{"compound": "a-Ga-Zn-O (cation ratio Ga:Zn = 2:1)", "system": "O atom (neighbours Ga at 1.81 Å (which has 4 O), Ga at 1.84 Å (5 O), Zn at 2.06 Å (4 O); 3.53 Å from the defect) at an O vacancy (charge 0; the missing O was bonded to 2 Ga and 1 Zn; nearest metals Ga at 1.4 Å, Ga at 1.6 Å, Zn at 2.4 Å, Ga at 3.1 Å and Ga at 3.3 Å)", "method": "r2SCAN with half a core hole", "remark": "such values missed their lab check; a learned potential made the glass", "O K-edge XAS onset shift vs. the same atom in the defect-free structure [eV]": -0.42, "shift in the center of gravity of the O K-edge absorption relative to the same atom without the defect [eV]": 0.30}
{"compound": "a-In-Ga-O (cation ratio In:Ga = 3:1)", "system": "O atom (of a hydroxyl; neighbours In at 2.16 Å (which has 5 O), In at 2.36 Å (7 O), In at 2.47 Å (6 O); H at 0.979 Å; 0.98 Å from the defect) at interstitial H (charge +1; as a hydroxyl; nearest metals In at 2.7 Å, In at 2.7 Å, In at 2.8 Å, In at 2.9 Å and In at 3.0 Å)", "method": "r2SCAN with half a core hole", "remark": "such values missed their lab check; a learned potential made the glass; includes a lasting rearrangement of the glass", "O K-edge XAS onset shift vs. the same atom in the defect-free structure [eV]": 1.94, "shift in the center of gravity of the O K-edge absorption relative to the same atom without the defect [eV]": 1.57}